We ran r2SCAN+rVV10 on hexagonal CdSnSe2 (P-6m2, No. 187) and found that its formation energy from the elements is -0.3 eV/atom.
When trigonal CoNi2O3 (P-3m1, No. 164) is calculated with PBE (remark: doubtful), the formation energy from the elements is -0.5 eV/atom.